DFT results

[DFT (PBEsol)] tetragonal Cs2AuMnBr6 [I4/mmm], neutral point defect Au_Cs, supercell size: 30 atoms (remark: doubtful: the moment doesn't fit the electron count, so bands are partly filled on this k-mesh): net spin moment of the cell = 11.78 μB, largest spin moment on one atom = 3.734 μB
[r2SCAN meta-GGA] cubic Fe13Ge3 [Pm-3m], point defect As_Ge, sublattice concentration 1/6 (remark: doubtful): net spin moment of the cell = 66.52 μB
[N12] tetragonal lithium hexafluoroplatinate(IV) [P4_2/mnm], neutral point defect V_Pt, supercell size: 36 atoms: net spin moment of the cell = 3.999 μB, largest spin moment on one atom = 0.484 μB
[r2SCAN meta-GGA] C40 chromium disilicide [P6_222], vanadium-for-Cr substitution, sublattice concentration 1/9: net spin moment of the cell = 0.938 μB, largest spin moment on one atom = 0.283 μB
[rVV10] monoclinic CoTeBr [Cm], point defect I_Te, sublattice concentration 1/12: net spin moment of the cell = 1 μB, largest spin moment on one atom = 0.581 μB
[r2SCAN+D3(BJ)-ATM] orthorhombic Rb2PdSSe [Cmc2_1], neutral point defect H_i, supercell size: 30 atoms: net spin moment of the cell = 1 μB, largest spin moment on one atom = 0.246 μB
[DFT (PBEsol)] polar orthorhombic zirconium dioxide, point defect Cd_Zr, x_Cd = 12.5%: net spin moment of the cell = 2 μB, largest spin moment on one atom = 0.257 μB
[DFT (PBEsol)] trigonal In5Ga3Se5S3 [P3m1], point defect Hg_Ga (site 2 of 3), x_Hg = 16.7% (remark: doubtful): net spin moment of the cell = 0.000 μB, largest spin moment on one atom = 0.000 μB
[HLE16] RbAuI4O12 [C2], Sn substituting for I (site 1 of 2), 1 in 8: net spin moment of the cell = 1 μB, largest spin moment on one atom = 0.237 μB
[HSE06 hybrid DFT] Sr2CuZn2Sb3 [P63/mmc], neutral Zn-on-Cu antisite, 48-atom cell (remark: doubtful): net spin moment of the cell = 0.000 μB, largest spin moment on one atom = 0.000 μB
[DFT-LDA] triclinic SnC2N2S2 [P-1], point defect Cl_S (site 1 of 2), sublattice concentration 1/8: net spin moment of the cell = 1 μB, largest spin moment on one atom = 0.183 μB
[r2SCAN+D3(BJ)-ATM] BaZnCO3F2 [P63/m], Se substituting for F, 1 in 12: net spin moment of the cell = 1 μB, largest spin moment on one atom = 0.517 μB
[TM] alpha-magnesium sesquicarbide, point defect Na_Mg, sublattice concentration 1/16 (remark: doubtful: the moment doesn't fit the electron count, so bands are partly filled on this k-mesh): net spin moment of the cell = 0.767 μB, largest spin moment on one atom = 0.059 μB
[r2SCAN+D3(BJ)] chalcopyrite CuAlS2 [I-42d], Ge substituting for S, 1 in 16 (remark: doubtful): net spin moment of the cell = 0.222 μB, largest spin moment on one atom = 0.051 μB
[mBJ] orthorhombic HfSnO4 [Pmn2_1], point defect N_O (next to 2 Hf and 1 Sn), x_N = 6.25%: net spin moment of the cell = 1 μB, largest spin moment on one atom = 0.595 μB
[LDA+U] monoclinic SrVSi2O7 [P2_1/m], point defect Al_V, sublattice concentration 1/4 (remark: doubtful: the moment doesn't fit the electron count, so bands are partly filled on this k-mesh): net spin moment of the cell = 2.204 μB, largest spin moment on one atom = 0.786 μB
[Hartree-Fock] ferroelectric LN, point defect Rh_Nb, sublattice concentration 1/8: net spin moment of the cell = 2 μB, largest spin moment on one atom = 0.664 μB
[BLYP] orthorhombic BaYAgS2Se [Cmcm], point defect Sb_Se, sublattice concentration 1/6 (remark: doubtful: the moment doesn't fit the electron count, so bands are partly filled on this k-mesh): net spin moment of the cell = 0.750 μB, largest spin moment on one atom = 0.145 μB
[r2SCAN+rVV10] monoclinic Ga4P3As [Pm], neutral point defect As_i, supercell size: 32 atoms: net spin moment of the cell = 1 μB, largest spin moment on one atom = 0.283 μB
[r2SCAN meta-GGA] GaAl3As2P2 [Pm], neutral Ga vacancy, 32-atom cell: net spin moment of the cell = 3.002 μB, largest spin moment on one atom = 0.293 μB
[r2SCAN meta-GGA] monoclinic Cs2P2MnSe6 [P2_1/c], point defect As_Se (site 2 of 3), x_As = 8.33%: net spin moment of the cell = 9 μB, largest spin moment on one atom = 4.553 μB
[r2SCAN meta-GGA] scheelite-type scandium vanadate, point defect Hf_V, sublattice concentration 1/10: net spin moment of the cell = 1 μB, largest spin moment on one atom = 0.112 μB
[DFT (PBEsol)] ilmenite-type zinc metagermanate [R-3], point defect Re_Zn, sublattice concentration 1/8 (remark: doubtful: the moment doesn't fit the electron count, so bands are partly filled on this k-mesh): net spin moment of the cell = 1.518 μB, largest spin moment on one atom = 0.920 μB
[HSE06 hybrid DFT] tetragonal MnPt5P [P4/mmm], point defect Au_Pt (11-fold site), sublattice concentration 1/20 (remark: doubtful): net spin moment of the cell = 19.6 μB
[rVV10] trigonal W2CrSe4Te2 [P3m1], neutral point defect V_Se (site 3 of 4), supercell size: 36 atoms (remark: doubtful): net spin moment of the cell = 0.000 μB, largest spin moment on one atom = 1.638 μB
[DFT (PBEsol)] BaHgSe2 [Pmc21], Cl substituting for Se (site 4 of 4), 1 in 16 (remark: doubtful): net spin moment of the cell = 0.329 μB, largest spin moment on one atom = 0.043 μB
[N12] rhombohedral LiLa2FeO6 [R-3], point defect Ge_Fe, sublattice concentration 1/4 (remark: not the ground state): net spin moment of the cell = 10 μB, largest spin moment on one atom = 2.147 μB
[r2SCAN meta-GGA] orthorhombic In5GaP5Sb [Pmm2], point defect Si_P (site 3 of 5), sublattice concentration 1/20 (remark: doubtful): net spin moment of the cell = 0.343 μB, largest spin moment on one atom = 0.064 μB
[LDA+U] cubic calcium fluoride [Fm-3m], point defect Cu_Ca, sublattice concentration 1/8 (remark: doubtful): net spin moment of the cell = 1 μB, largest spin moment on one atom = 0.792 μB
[PBEsol+SOC] M-YTaO4 [C2/c], Sr substituting for Ta, 1 in 4: net spin moment of the cell = 2.998 μB, largest spin moment on one atom = 0.458 μB, largest orbital moment on one atom, in size = 0.003 μB
[DFT-LDA] B-niobium(V) oxide [C2/c], point defect Pb_Nb, sublattice concentration 1/8: net spin moment of the cell = 0.998 μB, largest spin moment on one atom = 0.397 μB
[TASK] RbK3Na2As2 [P3m1], neutral Na vacancy (site 2 of 2), 32-atom cell: net spin moment of the cell = 1.001 μB, largest spin moment on one atom = 0.134 μB